With r2SCAN+U+rVV10, we obtain for TlMnVBr6 (C2, no. 5) an average QTAIM atomic volume of Tl of 32.4 Å³, an average QTAIM atomic volume of Mn of 12.2 Å³, an average QTAIM atomic volume of V of 10.4 Å³ and an average QTAIM atomic volume of Br of 36.7 Å³.